H interstitial inside the layer of free-standing monolayer 1T-ZrS2 | r2SCAN+rVV10 (remark: depends on the cell's size; the same atoms are lower as another defect; one charge is never the lowest in HSE06 (negative U); such values missed their lab check) | acceptor ionization energy (−/0): 0.73 eV | (−/0) charge transition level below the CBM: 0.81 eV | ε(0/-1) − E_vac: -6.07 eV
the reaction HCO* → CO* + H* on Al-terminated γ-TiAl(110) | harmonic transition-state theory on optB88-vdW//rev-vdW-DF2 (remark: the same calculation in rev-vdW-DF2 missed its lab check on barriers) | decadic logarithm of the forward rate coefficient in s⁻¹ at 200 °C: 7.9 | decadic logarithm of the forward rate coefficient in s⁻¹ at 300 °C: 8.9 | decadic logarithm of the forward rate coefficient in s⁻¹ at 400 °C: 9.6 | 300 °C reverse rate constant per site at unit coverages, log10(k/s⁻¹): 6.7
cation-codoped polar orthorhombic HfO2 containing La (3.12% of cation sites) and Nb (3.12% of cation sites), unstressed, disorder represented by a single Hf30LaNbO64 quasirandom cell | r2SCAN+rVV10 (remark: not checked against measurements) | direction-averaged optical permittivity: 4.79
reaction Mo(acac)* + O* → Mo* + CH3C(O)2CHC(CH3)O* on Mo(321), acac: acetylacetonate | optB88-vdW//rev-vdW-DF2 (remark: the same calculation in rev-vdW-DF2 missed its lab check; the barrier may be too low, as DFT didn't follow the whole path) | activation energy relative to the separately adsorbed reactants: 2.68 eV
5-atom Ni nanocluster on adsorbate-free beta-Si3N4(0001), lowest-lying isomer found, unreacted with the support | rev-vdW-DF2 (remark: the same calculation in r2SCAN+rVV10 missed its lab check; an atom lies within the surface; the surface is metastable, as it has a lower form) | binding energy of one atom to the rest of the adsorbed cluster, relative to an isolated adatom (positive if bound): -0.13 eV
B2 AgMg (Pm-3m), (001) single crystal, transport along [100], fully diffuse surface scattering (p = 0) | r2SCAN + a Boltzmann size-effect model (remark: not checked against measurements; its bulk resistivity comes from a calculation that missed its lab check) | ρ(295 K) of a square wire, w = h = 5 nm: 17.7 μΩ cm | ρ(295 K) of a square wire, w = h = 10 nm: 10.9 μΩ cm | ρ(295 K) of a square wire, w = h = 20 nm: 7.44 μΩ cm
sulfur replacing one host atom in the outermost plane of the niobium (110) surface, sulfur relaxes away from the ideal site | r2SCAN+rVV10 on rescaled rev-vdW-DF2 geometries (remark: the same calculation in rev-vdW-DF2 missed its lab check on pure metals) | S-for-Nb substitutional energy with μ(S) = E(H2S, gas) − E(H2, gas) and μ(Nb) = E(solid Nb) per atom: -2.13 eV | E_seg (vs. equivalent site 4.6 Å deep, negative when this site is preferred): -1.50 eV
dissociation of SiS2 into SiS and S in the gas phase | CCSD(T)//ωB97X-D3(BJ) (remark: not checked against measurements) | bond dissociation energy at 0 K: 3.34 eV
α-cristobalite SiO2(101) with 4.9 single silanols per nm², reaction O-Ru(C5H5)* + H2 → O-RuH* + CpH (co-reactant's ligand exchange; following O-H* + RuCp2 → O-Ru(C5H5)* + CpH; the grafted Ru is bonded to one O and one OH of the surface), 1.63 nm² cell | HSE06-D3(BJ)//r2SCAN+rVV10 (remark: r2SCAN+rVV10 missed its lab check on barriers; a spin crossing wasn't calculated) | activation barrier relative to the adsorbed state: 1.48 eV | transition-state energy relative to the separated reactants: 1.11 eV | reverse barrier height with respect to the products in their adsorbed state: 0.90 eV | Ea,overall incl. desorption (largest energy increase from any state to a later one): 3.05 eV
baddeleyite-type hafnium(IV) oxide, substitutional N impurity at the O site, 4e site, 3 Hf + 1 O neighbors, mean distance 2.19 Å | DD-RSH-CAM (remark: a charge may not be stable; this method missed its lab check) | (0/+) charge transition level above the VBM: 2.40 eV | donor ionization energy (0/+): 4.38 eV
unimolecular gas-phase decomposition of SiCl3(OH) to SiCl3 + OH | ωB97M-V//ωB97X-D3(BJ) (remark: not checked against measurements) | bond dissociation energy at 0 K: 5.56 eV
gaseous MnCl(CO)4, name: tetracarbonylchloromanganese | ωB97M-V//ωB97X-D3(BJ) (remark: not checked against measurements; far from the other functionals) | adiabatic ionization energy (AIE): 7.27 eV